At the r2SCAN meta-GGA level, AlMgAgF6 (space group P-31c) shows an electrons per atom (filled shells, Ag 4d) of 10, a band centre from the valence band top (filled shells, Ag 4d) of -0.53 eV, an electrons per atom (filled shells, Al 3p) of 0.5, a band centre from the valence band top (filled shells, Al 3p) of -5.69 eV, an electrons per atom (filled shells, F 2p) of 5.7 and a band centre from the valence band top (filled shells, F 2p) of -4.45 eV. According to r2SCAN+U, Al4FeO7 (space group Cmcm) (remark: elastically unstable) has an elastic constant (C44) of 55.3 GPa, an elastic constant (C55) of -6.5 GPa and an elastic constant (C66) of 48.2 GPa. At the r2SCAN meta-GGA level, Rh2FeZr5 (space group Pbam) shows a states at the Fermi level per eV per atom of its element (Zr 4d) of 0.76, a states at the Fermi level per eV per atom of its element (Fe 3d) of 0.21 and a states at the Fermi level per eV per atom of its element (Rh 4d) of 0.27. According to r2SCAN meta-GGA, Cu3Ni (space group P4/mmm) has a nearest neighbours (Ni–Cu) of 2.48 Å and a nearest neighbours (Cu–Cu) of 2.51 Å. According to r2SCAN meta-GGA, Hf2WMn3 (space group R-3m) has a magnetic moment of 0.62 μB/atom. At the r2SCAN meta-GGA level, GaZn3Ba4 (space group Pmm2) shows a mean Bader basin volume (Ba) of 35.1 Å³, a mean Bader basin volume (Zn) of 33.2 Å³ and a mean Bader basin volume (Ga) of 36.6 Å³. At the r2SCAN meta-GGA level, InAg4Sr (space group F-43m) shows an absorption of a small sphere in water (400 to 700 nm) of 21 μm²/μm³ and an absorption of a small sphere in water (700 to 1350 nm) of 5.2 μm²/μm³. At the r2SCAN meta-GGA level, FePSe (space group P21/c) shows an elastic constant (C11) of 311 GPa, an elastic constant (C12) of 48.2 GPa, an elastic constant (C13) of 65.6 GPa, an elastic constant (C22) of 370 GPa, an elastic constant (C23) of 52.7 GPa and an elastic constant (C33) of 319 GPa. According to r2SCAN+rVV10, C12H18BBrN3P (space group P-1) has an electrons per atom (filled shells, C 2p) of 3.0, a band centre from the valence band top (filled shells, C 2p) of -4.65 eV, an electrons per atom (filled shells, H 1s) of 0.7, a band centre from the valence band top (filled shells, H 1s) of -4.74 eV, an electrons per atom (filled shells, B 2p) of 2.8 and a band centre from the valence band top (filled shells, B 2p) of -1.68 eV. According to r2SCAN+rVV10, C20H16Cl6N4O4 (space group P-1) has a hole mass (along a) of 3.0 m_e and a hole mass (at 5° from the normal to the ab plane) of 20 m_e. At the r2SCAN meta-GGA level, Pt2RhMg (space group P4/mmm) shows a width of hyperbolic range of 0.00 eV and a mean interband ε2 from 800 to 2500 nm of 53. At the r2SCAN meta-GGA level, GaTa2Zr (space group Cmcm) shows a reflectance (450 nm) of 46 %, a reflectance (550 nm) of 51 %, a reflectance (633 nm) of 52 % and a reflectance (650 nm) of 53 %. According to r2SCAN+rVV10, NO2BF4 (space group P21/c) has an elastic constant (C44) of 9.9 GPa, an elastic constant (C55) of 14.8 GPa, an elastic constant (C66) of 9.1 GPa, an elastic constant (C15) of 9.3 GPa, an elastic constant (C25) of 3.8 GPa and an elastic constant (C35) of 5.5 GPa. At the r2SCAN meta-GGA level, recoil-free γ-ray resonance absorption by tin-119 in Sn2Zn2Y (space group Cmcm) shows a mean isomer shift against CaSnO3 or SnO2 of 2.18 mm/s. According to r2SCAN+rVV10, Ca3Sb2Te2S4 (space group R-3m) has a mean Bader basin volume (Ca) of 13.4 Å³, a mean Bader basin volume (Sb) of 23.3 Å³, a mean Bader basin volume (Te) of 38.5 Å³ and a mean Bader basin volume (S) of 31.2 Å³. According to r2SCAN+U, NpU2O6 (space group P-3m1) has an electrons per atom (filled shells, Np 5f) of 3.7, a band centre from the valence band top (filled shells, Np 5f) of -1.91 eV, an electrons per atom (filled shells, O 2p) of 4.7 and a band centre from the valence band top (filled shells, O 2p) of -4.33 eV. According to r2SCAN meta-GGA, PtMgCa2O6 (space group P21/c) has a calculated band gap with spin-orbit coupling of 0.00 eV. According to r2SCAN meta-GGA, La4FeGe (space group P-1) has a nearest neighbours (Fe–Fe) of 2.30 Å, a nearest neighbours (La–Fe) of 2.74 Å and a nearest neighbours (La–Ge) of 3.14 Å. According to r2SCAN+U+rVV10, Fe2SrRbBr8 (space group P1) has a mean Bader basin volume (Rb) of 29.9 Å³, a mean Bader basin volume (Sr) of 19.7 Å³, a mean Bader basin volume (Fe) of 13.1 Å³ and a mean Bader basin volume (Br) of 39.9 Å³. At the r2SCAN meta-GGA level, Sr2NiGe3 (space group Pmm2) shows a mean Bader charge (Sr) of 1.38 e, a mean Bader charge (Ni) of -0.59 e and a mean Bader charge (Ge) of -0.73 e. At the r2SCAN meta-GGA level, V4C2AsP (space group P-6m2) shows a volume of 11.4 Å³/atom. According to r2SCAN meta-GGA, GaCo2Ti3 (space group P4/mmm) has a field gradient Vzz (Co) of 1.39 ×10²¹ V/m², a field gradient's asymmetry (Co) of 0.00, a quadrupole coupling size (Co) of 14.1 MHz, a highest NQR line (Co) of 3.03 MHz, a field gradient Vzz (Ga) of -3.27 ×10²¹ V/m² and a field gradient's asymmetry (Ga) of 0.00. At the r2SCAN meta-GGA level, Sc2VCo3 (space group P63/mmc) shows a largest spin moment within a sphere of 0.38 μB. At the r2SCAN meta-GGA level, AgPd5Mn4 (space group Pmmm) shows a plasma frequency of 3.23 eV, a rms Fermi velocity of 6.05 ×10⁵ m/s, a resistivity times mean free path of 31.2 ×10⁻¹⁶ Ω m², a lowest plasma frequency of 2.83 eV, a highest plasma frequency of 3.78 eV and a resistivity times mean free path along best axis of 25.1 ×10⁻¹⁶ Ω m².